PET-OMat-S (machine-learned potential) predicts that LaCo2PtAl2 [No. 66] (remark: doubtful: the cell and its end members may not have kept one structure) has an energy of mixing from LaPt3Al2 and LaCo3Al2 in the P6/mmm structure of -32.43 meV/atom.